Computed values

## KLaNb2O7 (Amm2)
HSE06 results
calculated least direct gap: 3.30 eV